Computed values

elementary step Al(C$_2$H$_5$)$_3$* → Al(C$_2$H$_5$)$_2$* + C$_2$H$_5$* on IrAl(110) (Al/Ir termination) precovered with 6.8 Cl per nm², 1.02 nm² cell by harmonic transition-state theory on rev-vdW-DF2 (remark: this method missed its lab check on clean surfaces' barriers; an adsorbed state may be short-lived; it may split as it lands; the saddle is mainly another motion than the bond's breaking; may be too fast, as any rise to the separated fragments isn't counted) -> decadic logarithm of the forward rate coefficient in s⁻¹ at 200 °C 8.8, decadic logarithm of the forward rate coefficient in s⁻¹ at 300 °C 9.4, decadic logarithm of the forward rate coefficient in s⁻¹ at 400 °C 9.9